First-principles data

PBE gives Cu2GaAlSe4 (space group I-4) (+1.5% uniaxial strain along [100]) a CBM effective mass of 0.08 m₀.
r2SCAN predicts that Li2PdI6 (space group I4/mmm) has a V/N of 36.3 Å³ per atom.